## a 5-atom Mo cluster on β-Si3N4(10-10) with 4.5 NH2 and 4.5 NH per nm², unreacted with the surface
DFT (PBEsol) results
remark: the same calculation in r2SCAN+rVV10 missed its lab check; the flat form isn't level
E$_{upright}$/heaped − E$_{flat}$: -1.82 eV